Calculations on chalcopyrite AgFeSe2 in I-42d (temperature: 300) with HSE06 hybrid DFT yield a τ_4ph⁻¹/τ_tot⁻¹ for heat-carrying phonons at T = 300 K (HSE06, Boltzmann equation) of 29.2 % and a κ-weighted median phonon MFP (HSE06, BTE, 300 K) of 44.9 nm.
With HSE06 hybrid DFT, we obtain for Cu₃O₄ in P4/m, tetragonal (temperature: 300) a τ_4ph⁻¹/τ_tot⁻¹ for heat-carrying phonons at T = 300 K (HSE06, Boltzmann equation) of 7.8 % and a κ-weighted median phonon MFP (HSE06, BTE, 300 K) of 71.3 nm.
Calculations on VLiO₂ in C2/m, monoclinic (temperature: 300) with HSE06 hybrid DFT yield a τ_4ph⁻¹/τ_tot⁻¹ for heat-carrying phonons at T = 300 K (HSE06, Boltzmann equation) of 14.1 % and a κ-weighted median phonon MFP (HSE06, BTE, 300 K) of 11.8 nm.
With HSE06 hybrid DFT, we obtain for CrRuB₂O₆ in R3̄, rhombohedral (temperature: 300) a τ_4ph⁻¹/τ_tot⁻¹ for heat-carrying phonons at T = 300 K (HSE06, Boltzmann equation) of 1.9 %, a κ-weighted median phonon MFP (HSE06, BTE, 300 K) of 122.3 nm and an increase in lattice thermal conductivity on isotopic purification at 300 K (HSE06) of 4.6 %.
Calculations on Hf2ZrO3 in P-62m (temperature: 300) with HSE06 hybrid DFT yield a τ_4ph⁻¹/τ_tot⁻¹ for heat-carrying phonons at T = 300 K (HSE06, Boltzmann equation) of 2.4 % and a κ-weighted median phonon MFP (HSE06, BTE, 300 K) of 93.1 nm.
With HSE06 hybrid DFT, we obtain for AlLiSi₇As₂ in P6₃mc, hexagonal (temperature: 300) a τ_4ph⁻¹/τ_tot⁻¹ for heat-carrying phonons at T = 300 K (HSE06, Boltzmann equation) of 8.8 % and a κ-weighted median phonon MFP (HSE06, BTE, 300 K) of 89.7 nm.
With HSE06 hybrid DFT, we obtain for CuGeF₆ in P1̄, triclinic (temperature: 300) a τ_4ph⁻¹/τ_tot⁻¹ for heat-carrying phonons at T = 300 K (HSE06, Boltzmann equation) of 18.7 % and a κ-weighted median phonon MFP (HSE06, BTE, 300 K) of 10.1 nm.
Calculations on calcium chromate(V) in C2/c, monoclinic (temperature: 300) with HSE06 hybrid DFT yield a τ_4ph⁻¹/τ_tot⁻¹ for heat-carrying phonons at T = 300 K (HSE06, Boltzmann equation) of 10.0 % and a κ-weighted median phonon MFP (HSE06, BTE, 300 K) of 4.0 nm.
With HSE06 hybrid DFT, we obtain for Co₅TiHf₄LiSb₄Te₂ in P3m1, trigonal (temperature: 300) a τ_4ph⁻¹/τ_tot⁻¹ for heat-carrying phonons at T = 300 K (HSE06, Boltzmann equation) of 5.7 % and a κ-weighted median phonon MFP (HSE06, BTE, 300 K) of 27.8 nm.
Calculations on manganochromite (manganese(II) chromite) (temperature: 300, grain: 20) with HSE06 hybrid DFT yield a τ_4ph⁻¹/τ_tot⁻¹ for heat-carrying phonons at T = 300 K (HSE06, Boltzmann equation) of 3.5 % and a κ-weighted median phonon MFP (HSE06, BTE, 300 K) of 156.3 nm.
With HSE06 hybrid DFT, we obtain for PtMnO₄ in P2/m, monoclinic (temperature: 300) a τ_4ph⁻¹/τ_tot⁻¹ for heat-carrying phonons at T = 300 K (HSE06, Boltzmann equation) of 15.9 % and a κ-weighted median phonon MFP (HSE06, BTE, 300 K) of 78.2 nm.
With HSE06+D3, we obtain for InC3Te in R-3m (temperature: 300) a τ_4ph⁻¹/τ_tot⁻¹ for heat-carrying phonons at T = 300 K (HSE06, Boltzmann equation) of 6.0 % and a κ-weighted median phonon MFP (HSE06, BTE, 300 K) of 136.6 nm.